When the reaction Al* + 3 F* + 3 CH3SH(g) → Al vacancy + Al(SCH3)3(g) + 3 HF(g) at a top Al atom (originally bonded to 6 F) on 6-fold site of α-AlF<sub>3</sub>(01-12) (1.92 nm² supercell) is calculated with r²SCAN+rVV10 (remark: this method missed its lab check on which materials etch), the energy change of the overall reaction per etched atom is 8.03 eV.
When the reaction Hf* + 4 F* + H2O(g) → Hf vacancy + HfF3(OH)(g) + HF(g) at a top Hf atom (originally bonded to 6 F; already out on the surface, 6.3 Å from its lattice site) on fluorinated monoclinic HfO2(-111), with 18.3 F per nm² (in a rebuilt form of the surface, 1.31 nm² cell) is calculated with RPBE//r²SCAN+rVV10 (remark: r2SCAN+rVV10 missed its lab check on which materials etch; the surface has many rebuilt forms, and lower ones may exist; the surface is metastable, as it has a lower form), the energy change of the overall reaction per etched atom is 1.44 eV.
When the reaction Zr* + 4 F* + 2 PEt3(g) → Zr vacancy + ZrF4(PEt3)2(g) at a top Zr atom (originally bonded to 6 F) on (100) surface of β-ZrF<sub>4</sub> (1.54 nm² supercell) is calculated with RPBE//r²SCAN+rVV10 (remark: not checked against measurements), the energy change of the overall reaction per etched atom is 0.04 eV.
When the etch reaction CuCl(s) + 2 PEt3(g) → CuCl(PEt3)2(g) of bulk CuCl (F-43m) is calculated with HSE06-D3(BJ)//r²SCAN+rVV10 (remark: only r2SCAN+rVV10 has a lab check's verdict), the energy change of the overall reaction per etched atom is -0.81 eV.